Fe3Se4S2 in Pm by r²SCAN → splitting of the top two valence bands 0.02 eV
NaBiMgCl6 in P-31c, #163 by r²SCAN+rVV10 → splitting of the top two valence bands 0.00 eV
LiSi2B in P42/nmc by r²SCAN → splitting of the top two valence bands 0.50 eV
Cs3RbNa2As2 in P3m1 by r²SCAN+rVV10 → splitting of the top two valence bands 0.00 eV
C20H18F8I2N4O2 in P-1, #2 by r²SCAN+rVV10 → splitting of the top two valence bands 0.06 eV
Ag3PaCl8 in C222 by r²SCAN+rVV10 → splitting of the top two valence bands 0.02 eV
Rb3Pr2TbS6 in C2/m, #12 by r²SCAN+rVV10 → splitting of the top two valence bands 0.00 eV
Tl2PbCeS4 in P2/m, #10 by r²SCAN+rVV10 → splitting of the top two valence bands 0.76 eV
Li6BeO4 in P63mc by r²SCAN → splitting of the top two valence bands 0.00 eV
NaLiCd2F6 in R3, #146 by r²SCAN → splitting of the top two valence bands 0.00 eV
Cs2LiAl3F12 in R-3m, #166 by r²SCAN → splitting of the top two valence bands 0.00 eV
Ba3CeRe2N8 in P-3m1 by r²SCAN → splitting of the top two valence bands 0.22 eV
C14H17ClN2O3 in P-1, #2 by r²SCAN+rVV10 → splitting of the top two valence bands 0.32 eV
PbCuScS3 in Cmcm, #63 by r²SCAN → splitting of the top two valence bands 0.01 eV
Cs2RbRhCl6 in Fm-3m, #225 by r²SCAN+rVV10 → splitting of the top two valence bands 0.00 eV
X2-erbium monosilicate by r²SCAN → splitting of the top two valence bands 0.08 eV
KAc2AlO5 in I4/mcm, #140 by r²SCAN → splitting of the top two valence bands 0.00 eV
C9H14N4O4 in P2_1, #4 by r²SCAN+rVV10 → splitting of the top two valence bands 0.00 eV
Na3Dy2SbTe6 in C2/m by r²SCAN+rVV10 → splitting of the top two valence bands 0.15 eV
CaAgScF6 in P4_2nm, #102 by r²SCAN → splitting of the top two valence bands 0.00 eV
Rb3LaAs2O6 in P-3m1 by r²SCAN → splitting of the top two valence bands 0.33 eV
C7H5BrN2 in P21/c by r²SCAN+rVV10 → splitting of the top two valence bands 0.00 eV
BaMgHF3 in Cmcm by r²SCAN → splitting of the top two valence bands 1.21 eV
Zn4P6ON12 in I-43m, #217 by r²SCAN → splitting of the top two valence bands 0.00 eV
C4H4O4 in Pc, #7 by r²SCAN+rVV10 → splitting of the top two valence bands 0.09 eV
NaCaHgSb in F-43m, #216 by r²SCAN+rVV10 → splitting of the top two valence bands 1.01 eV
Cs2AgCuBr4 in Fddd by r²SCAN+rVV10 → splitting of the top two valence bands 0.00 eV
Na4CaCl6 in Cmcm, #63 by r²SCAN → splitting of the top two valence bands 0.00 eV
Rb2KCdCl5 in Immm, #71 by r²SCAN+rVV10 → splitting of the top two valence bands 0.10 eV
AsSF in P2_1/m, #11 by r²SCAN+rVV10 → splitting of the top two valence bands 0.67 eV
KLiThSe3 in Cmcm, #63 by r²SCAN+rVV10 → splitting of the top two valence bands 0.00 eV
TaIrSn in F-43m, #216 by r²SCAN → splitting of the top two valence bands 0.00 eV